First-principles data

HfGe2TiO8 in Cmm2 was studied in r2SCAN, where its GH equals 125.7 GPa, its Young's modulus (Voigt–Reuss–Hill average) equals 320.5 GPa, its isotropic Poisson ratio (VRH) equals 0.275, its longitudinal acoustic velocity (polycrystalline average) equals 7.796 km s⁻¹ and its vt (polycrystal) equals 4.346 km s⁻¹.
rhombohedral Ti2VMo2 in R-3m, no. 166 was studied in PET-MAD-S 1.6 (machine-learned potential), where its GH equals 31.55 GPa, its Young's modulus (Voigt–Reuss–Hill average) equals 88.49 GPa, its elastic stiffness c11 equals 189.6 GPa, its elastic stiffness c12 equals 137.1 GPa, its elastic stiffness c13 equals 122.9 GPa and its elastic stiffness c33 equals 213.8 GPa.
orthorhombic Zr2TaN3 in Immm, no. 71 was studied in MACE-MPA-0 (machine-learned potential), where its GH equals 86.68 GPa, its Young's modulus (Voigt–Reuss–Hill average) equals 236.2 GPa, its isotropic Poisson ratio (VRH) equals 0.362, its longitudinal acoustic velocity (polycrystalline average) equals 6.485 km s⁻¹, its vt (polycrystal) equals 3.011 km s⁻¹ and its Debye temperature (elastic) equals 444.3 K.
tetragonal Mg2TeSe in P-4m2, no. 115 was studied in PBEsol, where its GH equals 13.07 GPa, its Young's modulus (Voigt–Reuss–Hill average) equals 35.50 GPa, its maximum zone-centre vibrational frequency of the computational cell equals 300.8 cm⁻¹, its mixing enthalpy with respect to F-43m MgTe and F-43m MgSe equals 17.82 meV/atom, its isotropic Poisson ratio (VRH) equals 0.358 and its longitudinal acoustic velocity (polycrystalline average) equals 4.061 km s⁻¹.
tetragonal Sr2TeH2 in I4/mmm, no. 139 was studied in PET-MAD-S 1.6+D3(BJ) (machine-learned potential), where its GH equals 28.08 GPa, its Young's modulus (Voigt–Reuss–Hill average) equals 67.75 GPa, its elastic stiffness c11 equals 102.4 GPa, its elastic stiffness c12 equals 8.43 GPa, its elastic stiffness c13 equals 18.86 GPa and its elastic stiffness c33 equals 57.10 GPa.
Within MACE-MPA-0 (machine-learned potential), trigonal PbCdSnS3 in P3m1, no. 156 is found to have a GH of 19.33 GPa, a Young's modulus (Voigt–Reuss–Hill average) of 52.04 GPa, an elastic stiffness c11 of 76.44 GPa, an elastic stiffness c12 of 46.11 GPa, an elastic stiffness c13 of 45.19 GPa and an elastic stiffness c33 of 81.51 GPa.
LaGaF6 in Fm-3m was studied in PBEsol, where its GH equals 30.28 GPa, its Young's modulus (Voigt–Reuss–Hill average) equals 81.14 GPa, its elastic stiffness c11 equals 208.2 GPa, its elastic stiffness c12 equals 22.35 GPa and its elastic stiffness c44 equals 10.90 GPa.
tetragonal LaInN in P4/nmm, no. 129 was studied in MACE-MPA-0 (machine-learned potential), where its GH equals 9.50 GPa, its Young's modulus (Voigt–Reuss–Hill average) equals 26.16 GPa, its elastic stiffness c11 equals 54.86 GPa, its elastic stiffness c12 equals 41.41 GPa, its elastic stiffness c13 equals 22.21 GPa and its elastic stiffness c33 equals 45.06 GPa.
Within PET-OMat-S+D3(BJ) (machine-learned potential), monoclinic Sb6S3Se2Te4 in Cm, no. 8 is found to have a GH of 17.78 GPa, a Young's modulus (Voigt–Reuss–Hill average) of 45.37 GPa and an isotropic Poisson ratio (VRH) of 0.276.
Ti2NiAl3 in R-3m was studied in PET-OMat-S (machine-learned potential), where its GH equals 88.20 GPa, its Young's modulus (Voigt–Reuss–Hill average) equals 214.8 GPa, its elastic stiffness c11 equals 239.3 GPa, its elastic stiffness c12 equals 57.75 GPa, its elastic stiffness c13 equals 74.81 GPa and its elastic stiffness c33 equals 248.8 GPa.
Within PET-OMat-S+D3(BJ) (machine-learned potential), tetragonal Bi2O2BrI in P4mm, no. 99 is found to have a GH of 19.41 GPa, a Young's modulus (Voigt–Reuss–Hill average) of 49.53 GPa, an elastic stiffness c11 of 110.5 GPa, an elastic stiffness c12 of 51.36 GPa, an elastic stiffness c13 of 19.56 GPa and an elastic stiffness c33 of 26.67 GPa.
tetragonal LaSi2NbO8 in I-4m2, no. 119 was studied in PBEsol, where its GH equals 66.70 GPa, its Young's modulus (Voigt–Reuss–Hill average) equals 178.6 GPa, its elastic stiffness c11 equals 334.3 GPa, its elastic stiffness c12 equals 51.79 GPa and its elastic stiffness c13 equals 123.4 GPa.
monoclinic Cu2Ga2TeSe3 in C2, no. 5 was studied in r2SCAN, where its GH equals 30.95 GPa, its Young's modulus (Voigt–Reuss–Hill average) equals 79.87 GPa, its maximum zone-centre vibrational frequency of the computational cell equals 238.4 cm⁻¹, its mixing enthalpy with respect to I-42d CuGaSe2 and I-42d CuGaTe2 equals 13.94 meV/atom, its isotropic Poisson ratio (VRH) equals 0.290 and its longitudinal acoustic velocity (polycrystalline average) equals 4.302 km s⁻¹.
rhombohedral CsGeF3 in R3c, no. 161 was studied in SevenNet-0 (machine-learned potential), where its GH equals 6.07 GPa, its Young's modulus (Voigt–Reuss–Hill average) equals 15.64 GPa, its elastic stiffness c11 equals 20.61 GPa, its elastic stiffness c12 equals 9.51 GPa, its elastic stiffness c13 equals 7.72 GPa and its elastic stiffness c33 equals 20.12 GPa.
Within SevenNet-l3i5+D3(BJ) (machine-learned potential), tetragonal AgBiOSe in P4/nmm, no. 129 is found to have a GH of 25.99 GPa, a Young's modulus (Voigt–Reuss–Hill average) of 70.49 GPa, an elastic stiffness c11 of 128.8 GPa, an elastic stiffness c12 of 73.40 GPa, an elastic stiffness c13 of 59.25 GPa and an elastic stiffness c33 of 102.3 GPa.
Within PET-OMAD-S (machine-learned potential), orthorhombic HfZr2ScGa4Sb4 in Imm2, no. 44 is found to have a GH of 29.99 GPa, a Young's modulus (Voigt–Reuss–Hill average) of 80.39 GPa, a maximum zone-centre vibrational frequency of the computational cell of 244.2 cm⁻¹, a mixing enthalpy with respect to I4mm HfSc3Ga4Sb4 and I4mm HfZr3Ga4Sb4 of 20.59 meV/atom, an isotropic Poisson ratio (VRH) of 0.340 and a longitudinal acoustic velocity (polycrystalline average) of 4.008 km s⁻¹.